DFT results

Q: What does a collision-limit estimate on CCSD(T)//PBE0-D3(BJ) give for the gas-phase reaction InCl2(OSiH3) → InCl2 + OSiH3 (remark: not checked against measurements)?
A: The maximum possible log10 k∞ at 200 °C, k∞ in s⁻¹ is -21.9, the maximum possible log10 k∞ at 300 °C, k∞ in s⁻¹ is -14.8 and the maximum possible log10 k∞ at 400 °C, k∞ in s⁻¹ is -9.9.

Q: What does a collision-limit estimate on ωB97M-V//PBE0-D3(BJ) give for the gas-phase reaction In(NMe2)3 → In(NMe2)2 + NMe2 (remark: not checked against measurements)?
A: The maximum possible log10 k∞ at 200 °C, k∞ in s⁻¹ is -5.7, the maximum possible log10 k∞ at 300 °C, k∞ in s⁻¹ is -1.2 and the maximum possible log10 k∞ at 400 °C, k∞ in s⁻¹ is 2.0.

Task: estimate the a collision-limit estimate on r²SCAN-D4//PBE0-D3(BJ) result for the gas-phase reaction TeMe(OH) → TeMe + OH (remark: not checked against measurements; spin-orbit coupling is treated only roughly).
Answer: maximum possible log10 k∞ at 200 °C, k∞ in s⁻¹ -10.9, maximum possible log10 k∞ at 300 °C, k∞ in s⁻¹ -6.1 and maximum possible log10 k∞ at 400 °C, k∞ in s⁻¹ -2.7

Q: What does a collision-limit estimate on r²SCAN-D4//PBE0-D3(BJ) give for the gas-phase reaction GeMe3 → GeMe2 + Me (remark: not checked against measurements; a structure keeps a stray imaginary mode)?
A: The maximum possible log10 k∞ at 200 °C, k∞ in s⁻¹ is -4.7, the maximum possible log10 k∞ at 300 °C, k∞ in s⁻¹ is -0.8 and the maximum possible log10 k∞ at 400 °C, k∞ in s⁻¹ is 1.9.

Task: estimate the a collision-limit estimate on CCSD(T)//PBE0-D3(BJ) result for the gas-phase reaction Si(NH2)3(NMe2) → Si(NH2)2(NMe2) + NH2 (remark: not checked against measurements).
Answer: maximum possible log10 k∞ at 200 °C, k∞ in s⁻¹ -32.2, maximum possible log10 k∞ at 300 °C, k∞ in s⁻¹ -23.2 and maximum possible log10 k∞ at 400 °C, k∞ in s⁻¹ -16.9

Q: What does a collision-limit estimate on PBE0-D3(BJ) give for the gas-phase reaction In(iPr-amd) → In + iPr-amd (iPr-amd: N,N'-diisopropylacetamidinato) (remark: not checked against measurements; spin-orbit coupling is treated only roughly)?
A: The maximum possible log10 k∞ at 200 °C, k∞ in s⁻¹ is -17.3, the maximum possible log10 k∞ at 300 °C, k∞ in s⁻¹ is -11.4 and the maximum possible log10 k∞ at 400 °C, k∞ in s⁻¹ is -7.2.

Q: What does a collision-limit estimate on r²SCAN-D4//PBE0-D3(BJ) give for the gas-phase reaction V(O)Me3 → V(O)Me2 + Me (remark: not checked against measurements)?
A: The maximum possible log10 k∞ at 200 °C, k∞ in s⁻¹ is -8.6, the maximum possible log10 k∞ at 300 °C, k∞ in s⁻¹ is -3.9 and the maximum possible log10 k∞ at 400 °C, k∞ in s⁻¹ is -0.6.

Q: What does a collision-limit estimate on r²SCAN-D4//PBE0-D3(BJ) give for the gas-phase reaction B(OtBu)3 → B(OtBu)2 + OtBu (remark: not checked against measurements)?
A: The maximum possible log10 k∞ at 200 °C, k∞ in s⁻¹ is -35.8, the maximum possible log10 k∞ at 300 °C, k∞ in s⁻¹ is -25.8 and the maximum possible log10 k∞ at 400 °C, k∞ in s⁻¹ is -18.8.

Task: estimate the a collision-limit estimate on ωB97M-V//PBE0-D3(BJ) result for the gas-phase reaction Ge(acnac)2 → Ge(acnac) + acnac (acnac: 4-methylamino-3-penten-2-onato) (remark: not checked against measurements).
Answer: maximum possible log10 k∞ at 200 °C, k∞ in s⁻¹ -12.3, maximum possible log10 k∞ at 300 °C, k∞ in s⁻¹ -6.5 and maximum possible log10 k∞ at 400 °C, k∞ in s⁻¹ -2.4

Q: What does a collision-limit estimate on ωB97M-V//PBE0-D3(BJ) give for the gas-phase reaction BiCl2Br → BiCl2 + Br (remark: not checked against measurements)?
A: The maximum possible log10 k∞ at 200 °C, k∞ in s⁻¹ is -9.7, the maximum possible log10 k∞ at 300 °C, k∞ in s⁻¹ is -5.1 and the maximum possible log10 k∞ at 400 °C, k∞ in s⁻¹ is -1.9.

Q: What does a collision-limit estimate on ωB97M(2)//PBE0-D3(BJ) give for the gas-phase reaction Si(iPr)4 → Si(iPr)3 + iPr (remark: not checked against measurements)?
A: The maximum possible log10 k∞ at 200 °C, k∞ in s⁻¹ is -16.8, the maximum possible log10 k∞ at 300 °C, k∞ in s⁻¹ is -10.1 and the maximum possible log10 k∞ at 400 °C, k∞ in s⁻¹ is -5.5.

Q: What does a collision-limit estimate on ωB97M-V//PBE0-D3(BJ) give for the gas-phase reaction BCl(OH)2 → BCl(OH) + OH (remark: not checked against measurements)?
A: The maximum possible log10 k∞ at 200 °C, k∞ in s⁻¹ is -49.5, the maximum possible log10 k∞ at 300 °C, k∞ in s⁻¹ is -37.6 and the maximum possible log10 k∞ at 400 °C, k∞ in s⁻¹ is -29.2.